WTiN2 (P3m1) by DFT-LDA -> DOS at EF 0.587 states/eV per atom
PtPd (I41/amd) by DFT (PBE) -> average volume per atom 15.4 Å^3/atom
GaSe (C2/m) by r2SCAN+D3(BJ) -> ρ 4.919 g cm⁻³, avg. NN distance rNN 2.451 Å, unit cell dimension a 10.10 Å, lattice parameter b 3.777 Å, c-axis lattice parameter 5.476 Å, β (conventional cell) 106.0 ° [lab value: GaSe (hexagonal): density = 5.03 g/cm³ (300 K)]
NbPbSr₂O₆ (P4/mmm, No. 123) by r2SCAN meta-GGA -> average volume per atom 14.7 Å^3/atom